Simulation summary

crystal, space group, case, functional, remark, result, experiment
Ta4AlSi, P4/mcc, -, DFT (r2SCAN), -, a 6.250 Å; c 5.087 Å, -
Cu1 S2 Y1, P2₁2₁2₁, "nitrogen atom occupying a sulfur lattice site (NS) (site 1 of 2), 1/16 substitution", DFT (r2SCAN), -, "a 4.200 Å; b lattice parameter 6.037 Å; c 12.37 Å; ⟨d_NN⟩ (dopant site, 5-fold coordination) 2.228 Å; relative change in volume per atom -2.087 %", -
Ga1 Mg6 Zn1, Amm2, -, DFT (r2SCAN), -, a 4.858 Å; b lattice parameter 6.388 Å; c 10.40 Å, -
ordered Mg₀.₃₇₅Zn₀.₆₂₅S₀.₆₂₅Se₀.₃₇₅, Pm, "lithium atom occupying a zinc lattice site (LiZn) (site 4 of 5), 1/10 substitution", DFT (r2SCAN), -, "a 6.871 Å; b lattice parameter 3.919 Å; c 13.02 Å; ⟨d_NN⟩ (dopant site, 4-fold coordination) 2.458 Å; relative change in volume per atom -0.102 %", -
Ge2 Rh4 Y1, P4₂/mnm, -, DFT (r2SCAN), -, a 7.660 Å; c 3.847 Å, -
Mn3 Nb1 Ti2, P4/mmm, "vanadium atom occupying a titanium lattice site, 1/8 substitution", DFT (r2SCAN), doubtful, "a 3.025 Å; c 9.079 Å; ⟨d_NN⟩ (dopant site, 14-fold coordination) 2.774 Å; relative change in volume per atom -0.926 %", -
Ge1 Pt5 Sc2, Pbam, "lutetium atom occupying a scandium lattice site (LuSc), 1/8 substitution", DFT (r2SCAN), -, "a 5.666 Å; b lattice parameter 11.32 Å; c 4.021 Å; ⟨d_NN⟩ (dopant site, 12-fold coordination) 2.887 Å; relative change in volume per atom 0.859 %", -
Ruddlesden-Popper Ba2SnO4, I4/mmm, "Pd substituting for Sn, 1 in 5", hybrid DFT (HSE06), -, "a 4.131 Å; c 13.23 Å; ⟨d_NN⟩ (dopant site, 6-fold coordination) 2.024 Å; relative change in volume per atom -1.259 %", -
Ca1 O8 Te1 Zr2, Cmmm, -, DFT (r2SCAN), -, a 6.759 Å; b lattice parameter 6.889 Å; c 6.605 Å, -
Ba1 O5 Si1 Zr1, C2/c, "strontium atom occupying a barium lattice site (SrBa), 1/4 substitution", DFT (r2SCAN), -, "a 7.007 Å; b lattice parameter 9.372 Å; c 7.537 Å; ⟨d_NN⟩ (dopant site, 7-fold coordination) 2.626 Å; relative change in volume per atom -1.524 %", -
Au1 Pt2 Y3 Zn3, P31m, "nickel atom occupying a platinum lattice site (NiPt), 1/6 substitution", DFT (r2SCAN), -, "a 7.294 Å; c 3.831 Å; ⟨d_NN⟩ (dopant site, 9-fold coordination) 2.818 Å; relative change in volume per atom -0.885 %", -
SrHgAs2O7, P-1, "N substituting for O (site 4 of 7), 1 in 28", DFT (r2SCAN), -, a 5.814 Å; b lattice parameter 7.327 Å; c 7.582 Å; d_avg (doped site to nearest atom) 1.751 Å; relative change in volume per atom 0.614 %, -
Au1 Ba2 Br1 O2, R3̄m, "tellurium atom occupying a bromine lattice site (TeBr), 1/4 substitution", DFT (r2SCAN), -, "a 4.349 Å; c 30.35 Å; ⟨d_NN⟩ (dopant site, 18-fold coordination) 3.941 Å; relative change in volume per atom 1.909 %", -
YInAlN3, P21, "Ti substituting for Y, 1 in 6", DFT (r2SCAN), -, "a 6.011 Å; b lattice parameter 5.363 Å; c 6.029 Å; ⟨d_NN⟩ (dopant site, 4-fold coordination) 1.977 Å; relative change in volume per atom -1.299 %", -
Ba1 Mg1 Zn2, R3̄m, "silver atom occupying a magnesium lattice site (AgMg), 12.5% Ag doping", DFT (r2SCAN), -, "a 4.626 Å; c 17.79 Å; ⟨d_NN⟩ (dopant site, 6-fold coordination) 2.651 Å; relative change in volume per atom -0.927 %", -
N7 Nb1 Ta6, Pm, "hafnium atom occupying a tantalum lattice site (HfTa) (site 2 of 3), 1/12 substitution", DFT (r2SCAN), -, "a 5.103 Å; b lattice parameter 2.885 Å; c 10.64 Å; ⟨d_NN⟩ (dopant site, 6-fold coordination) 2.258 Å; relative change in volume per atom 0.712 %", -
Al2 Ga1 O6 Sc1, P3̄m1, -, DFT (r2SCAN), -, a 3.140 Å; c 11.66 Å, -
rhombohedral perovskite BiAlO₃, -, "phosphorus atom occupying an aluminum lattice site (PAl), 1/8 substitution", hybrid DFT (HSE06), -, "a 5.445 Å; c 13.56 Å; ⟨d_NN⟩ (dopant site, 6-fold coordination) 2.085 Å; relative change in volume per atom 4.330 %", -
chalcopyrite CdSnAs₂, -, -, DFT (r2SCAN), "doubtful: the k-mesh, or the interpolation on it, may be too coarse", a 6.198 Å; c 11.86 Å, "a = 6.089, c = 11.925 Å (chalcopyrite, 298 K)"
Ti4CuGaN2, P-6m2, -, DFT (r2SCAN), -, a 2.985 Å; c 13.11 Å, -
La1 S1 Sb1 Zn1, R3̄m, -, DFT (r2SCAN), -, a 4.607 Å; c 35.26 Å, -
L12 MgPt₃, -, -, DFT (r2SCAN), -, a 3.929 Å, a = 3.906 Å (Cu3Au type)
K3CoN6O12, Fm-3, -, DFT (r2SCAN), -, a 10.43 Å, a = 10.47 Å (J2_1 or related cubic structure)
α-AgGaO2, R-3m, "Hg substituting for Ag, 14.3% Hg", DFT (r2SCAN), -, "a 2.988 Å; c 18.84 Å; ⟨d_NN⟩ (dopant site, 2-fold coordination) 2.233 Å; relative change in volume per atom 1.437 %", -